Calculated properties

indium(II) sulfide (InS), 2D slab / DFT (PBE) / lattice constant a 3.919 Å / nearest-neighbor distance averaged over all atoms 2.551 Å / thickness between the outermost atoms 5.183 Å / shortest center-to-vertex distance in the S coordination polyhedron 2.551 Å / longest S bond length in the first coordination shell 2.551 Å
Ge3Si in P6_3mc / DFT (PBEsol) (remark: without LO-TO splitting) / maximum zone-center phonon frequency (no LO-TO splitting) 398 cm-1
InAl5N3As3 in P3m1, at p = 4 GPa / DFT (PBE) / average DOS within approximately ±0.4 eV of the Fermi level 0.217 states/eV per atom
PtCo2Al6 in P4/mmm, at p = 8 GPa / DFT (PBE) / mean atomic volume 15.0 Å^3/atom
ZrN in P63/mmc, +0.5% uniaxial strain along [0001] / DFT (PBEsol) / lowest zone-center optical phonon frequency (negative if imaginary) 178.0 cm-1
layered hexagonal aluminium nitride, -1.2% [0001] uniaxial strain / DFT (PBE) / lattice constant a 3.322 Å / c 4.137 Å / mass per unit volume 3.442 g/cm3 / nearest-neighbor distance averaged over all atoms 1.918 Å / shortest center-to-vertex distance in the N coordination polyhedron 1.918 Å / longest N bond length in the first coordination shell 2.069 Å [experiment: unstrained AlN (2H, P63mc): density = 3.26 g/cm³]
Mo3S4Se2, 2D slab / DFT (PBE) / ionisation energy 5.65 eV
PdNi3 in R-3m / DFT (PBEsol) / lattice constant a 2.566 Å / c 24.45 Å / mass per unit volume 10.09 g/cm3 / nearest-neighbor distance averaged over all atoms 2.463 Å
ZrWO5 in Pmn2_1 / TPSS (remark: doubtful: it includes the strain energy of another functional's geometry) / formation energy from the elements -2.56 eV atom⁻¹
LaScO3 in P3m1 / DFT (PBEsol) (remark: doubtful: the cell is unstable against strain in DFT) / c11 202.0 GPa / c12 157.6 GPa / c13 83.58 GPa / c33 142.2 GPa / c44 66.77 GPa
Sn3CGe2 in Cm / DFT (PBEsol) (remark: doubtful: the result may have an error that comes from the set-up or the analysis) / first-shell ⟨d⟩ at the Sn site 2.385 Å
NaCl-type titanium monoboride / MACE-MPA-0 (machine-learned potential) / bulk elastic modulus 190 GPa